Task: estimate the WC result for tetragonal AuIn₈ [#139] (remark: doubtful: it includes the strain energy of another functional's geometry).
Answer: ΔHf -0.02 eV atom⁻¹

Task: estimate the DFT (PBEsol) result for triclinic ordered GaAlTe₂.₅Se₀.₅ [#1].
Answer: ΔHf -0.38 eV atom⁻¹

Q: What does RPA@PBEsol give for orthorhombic ZrFe₂OsB₂ [#65] (remark: doubtful: it includes the strain energy of another functional's geometry)?
A: The ΔHf is -0.39 eV atom⁻¹.

Task: estimate the MACE-MPA-0 (machine-learned potential) result for MgPtIn [I4mm].
Answer: ΔHf -0.54 eV atom⁻¹